Simulation summary

A surface Si atom (bonded to 4 Ni and Si, and to Ge of the adsorbate; level with the adsorbate-free surface's top heavy atom) beside intact adsorbed GeCl4 on clean NiSi(010) slab (Miller indices referred to the Pnma cell with b shortest) (coverage 0.89 per nm²) was studied in r2SCAN on r2SCAN+rVV10 geometries (remark: the thin slab distorts; the surface is metastable, as it has a lower form; partly dissociated, with a bond stretched by over 18%; at best metastable, as a reacted form is lower), where its Bader effective charge of silicon in the ground state equals 0.37 e and its Bader charge of Si with the core hole (hole charge included) equals -0.46 e.
A Si atom (in H2ISi; bonded to 2 H and I, and to Ti of the surface) of the adsorbed product of the step SiH2I2 → SiH2I* + I* on bare TiN(100) (coverage 0.86 per nm²) was studied in r2SCAN on r2SCAN+rVV10 geometries (remark: the program warned about the relaxation's electronic state; the product may have lower forms), where its Bader effective charge of silicon in the ground state equals 1.32 e, its Bader charge of Si with the core hole (hole charge included) equals 0.59 e and its extra electrons in the adsorbate's Bader volumes with the core hole relative to the ground state (overestimate of charge transfer) equals 0.80.
A surface Si atom (bonded to 4 Si; 1.0 Å below the adsorbate-free surface's top heavy atom) beside reacted AlMe2Cl (split into CH3AlCl (on Si) and CH3 (on Si)) on bare silicon (111) in the adatom and rest-atom (2×2) reconstruction (coverage 0.65 per nm²) was studied in r2SCAN on r2SCAN+rVV10 geometries (remark: the real surface's full reconstruction is left out; other products may be lower), where its Bader effective charge of silicon in the ground state equals -0.04 e and its Bader charge of Si with the core hole (hole charge included) equals -1.10 e.
Within r2SCAN on r2SCAN+rVV10 geometries, a Si atom (bonded to 2 N and 2 C) of intact adsorbed SiMe2(NMe2)2 on bare (111)-oriented platinum surface (coverage 0.94 per nm²) is found to have a Bader effective charge of silicon in the ground state of 2.89 e, a Bader charge of Si with the core hole (hole charge included) of 2.25 e and an extra electrons in the adsorbate's Bader volumes with the core hole relative to the ground state (overestimate of charge transfer) of 0.52.
Within DFT (r2SCAN), the O–Sc complex (O_C–Sc_Si) in 4H-silicon carbide (4H polytype, charge -1, on the C site with 4 Si at 1.88 to 1.90 Å and the Si site with 4 C at 1.88 to 1.89 Å) is found to have an average Bader charge of 2 Si atoms 2.2 Å from the defect center of 2.84 e, an atoms-in-molecules (AIM) charge of one carbon atom 2.5 Å from the defect's center of -2.64 e, an atoms-in-molecules (AIM) charge of one silicon atom 2.5 Å from the defect's center of 1.66 e, an average Bader charge of 2 C atoms 2.9 Å from the defect center of -2.63 e, an average Bader charge of 2 C atoms 3.0 Å from the defect center of -2.75 e and an atoms-in-molecules (AIM) charge of one carbon atom 3.4 Å from the defect's center of -2.77 e.
Within DFT (r2SCAN), a Si atom (bonded to 2 O at 1.66 to 1.76 Å, 1 N at 1.93 Å and 1 Ti at 2.56 Å; 2.9 Å from the defect's centre; 2.0 Å into the amorphous SiO2 from the electrode's outer plane) at H on O's site (2.0 Å into the amorphous SiO2 from the electrode's outer plane) in a stack of amorphous SiO2 between TiN(001) electrodes with 1.7 more O per nm² (remark: one small model of the interface) is found to have a Bader atomic charge QB(Si) in the electronic ground state of 1.91 e and an increase in electron population on the core-hole atom from states within about 1 eV of the Fermi energy of 0.04.
A Si atom (bonded to 3 O and C) of intact adsorbed SiPh(OMe)3 on amorphous Al2O3 with 7.2 OH per nm² (coverage 0.45 per nm²) was studied in r2SCAN on r2SCAN+rVV10 geometries (remark: one small patch, and a learned potential made the glass; the surface is metastable, as it has a lower form), where its Bader effective charge of silicon in the ground state equals 3.09 e, its Bader charge of Si with the core hole (hole charge included) equals 2.93 e and its extra electrons in the adsorbate's Bader volumes with the core hole relative to the ground state (overestimate of charge transfer) equals 0.09.
A Si atom (in ClH2Si; bonded to 2 H and Cl, and to O of the surface) of reacted SiH2Cl2 (split into ClH2Si (on La and O) and Cl (on La)) on hexagonal La₂O₃ with a bare (0001) surface (coverage 0.83 per nm²) was studied in r2SCAN on r2SCAN+rVV10 geometries (remark: other products may be lower; a little less sure, as it converged slowly), where its Bader charge of Si with the core hole (hole charge included) equals 2.27 e and its extra electrons in the adsorbate's Bader volumes with the core hole relative to the ground state (overestimate of charge transfer) equals 0.31.
Within r2SCAN on r2SCAN+rVV10 geometries, a Si atom (bonded to 3 H and Si) of intact adsorbed Si2H6 on hydroxylated wurtzite ZnO(0001), with 5.6 bridging OH per nm² (coverage 0.92 per nm²) (remark: the slab has an unscreened polarization field; at best metastable, as a reacted form is lower; a bond of the surface opens) is found to have a Bader effective charge of silicon in the ground state of 1.49 e, a Bader charge of Si with the core hole (hole charge included) of 0.85 e and an extra electrons in the adsorbate's Bader volumes with the core hole relative to the ground state (overestimate of charge transfer) of 0.25.